Calculated properties

compound & space group & theory & volume [Å³/atom] \\
\hline
Ag$_2$Ni & #164 & vdW-DF2 & 17.3 \\